compound & symmetry & theory & remark & result \\
\hline
Nb2RuCo3 & R-3m & r2SCAN meta-GGA & - & lattice parameter along the a axis 4.768 Å; lattice parameter c 12.04 Å; ρ 9.750 g/cm^3; mean nearest-neighbor separation 2.530 Å \\
SrCo2O3 & Cmmm & r2SCAN+SOC & doubtful & magnetic moment per atom 0.47 μ_B/atom \\